DFT results

According to r2SCAN+SOC, Pt6Ga8Si (platinum gallium silicide) [R-3] has a D(E) averaged from about 0.4 eV below to about 0.4 eV above E_F of 0.196 states/eV per atom.